[PET-OMat-S (machine-learned potential)] BAl₃P₂As₂ in Pmm2: bulk elastic modulus = 85 GPa
[MACE-MPA-0 (machine-learned potential)] TaVTi₄Ga₂ in I4/mmm (remark: doubtful: it relaxed to a cell whose proportions differ from the given one's by over 8%): bulk elastic modulus = 129 GPa
[LDA] MgIrSb in F4̄3m: bulk elastic modulus = 128 GPa
[PBEsol] Mg₄AgAl in I422: bulk elastic modulus = 53 GPa
[PET-MAD-S 1.6 (machine-learned potential)] Mg₅SSeTe₃ in R3m: bulk elastic modulus = 41 GPa
[PET-MAD-S 1.6 (machine-learned potential)] RuPtCuAl₃ in I4/mmm: bulk elastic modulus = 164 GPa
[PET-OMAD-S (machine-learned potential)] K₂PbSe₂ in P3̄m1: bulk elastic modulus = 25 GPa
[HSE06] SrMgAg₂In₂ in P3̄m1: bulk elastic modulus = 45 GPa
[SevenNet-0 (machine-learned potential)] Mg2La2Ag2SiGe3 in C2: bulk elastic modulus = 69 GPa
[PET-OMAD-S (machine-learned potential)] GaAlAsSb in P3m1: bulk elastic modulus = 55 GPa
[HSE06] AuCu2Zn in P4/mmm: bulk elastic modulus = 127 GPa
[PBEsol] Cd₃BeSeTe₃ in R3m: bulk elastic modulus = 46 GPa
[SevenNet-l3i5+D3(BJ) (machine-learned potential)] SiGeS2Se2 in Imma (remark: doubtful: it relaxed to a cell whose proportions differ from the given one's by over 8%): bulk elastic modulus = 16 GPa
[PBEsol] ZrNbAlC in P63mc: bulk elastic modulus = 160 GPa
[PBEsol] LaNiSn2Ge in I4mm: bulk elastic modulus = 86 GPa
[SevenNet-0 (machine-learned potential)] NiGaAl in F4̄3m: bulk elastic modulus = 115 GPa
[MACE-MPA-0 (machine-learned potential)] MgCdCu₂ in Fm3̄m: bulk elastic modulus = 77 GPa
[PBEsol] Ba₂MgB₂S₆ in C2/m: bulk elastic modulus = 45 GPa
[PBEsol] NaMgLaAg in F4̄3m: bulk elastic modulus = 36 GPa
[HSE06] Mg₂TaAlB₈ in P6/mmm: bulk elastic modulus = 196 GPa
[SevenNet-l3i5 (machine-learned potential)] Ca₃Al₃Si₂NbO₁₄ in P321: bulk elastic modulus = 100 GPa
[MACE-MPA-0 (machine-learned potential)] Hf2Au3 in P4/nmm: bulk elastic modulus = 157 GPa
[r2SCAN] Ti₂RhPtZn₂ in P6̄m2: bulk elastic modulus = 174 GPa
[PBEsol] Ca₂CuO₂Br in R3̄m: bulk elastic modulus = 63 GPa
[PBEsol] YSc₆InN₈ in Cmmm: bulk elastic modulus = 202 GPa
[PBEsol] Ta₂WNbC₄ in Cmmm: bulk elastic modulus = 350 GPa
[PBEsol] Ca3YLu2Rh6 in Cmmm: bulk elastic modulus = 96 GPa
[SevenNet-0 (machine-learned potential)] MgCd₅S₄Te₂ in Cm: bulk elastic modulus = 43 GPa
[PBEsol] TiVC in Pmn2₁: bulk elastic modulus = 226 GPa
[SevenNet-l3i5 (machine-learned potential)] K2AuLiS2 in C2/m: bulk elastic modulus = 14 GPa
[PBEsol] NbGaBr6 in R-3: bulk elastic modulus = 13 GPa
[PBEsol] BaTiP₂S₈ in P3̄: bulk elastic modulus = 37 GPa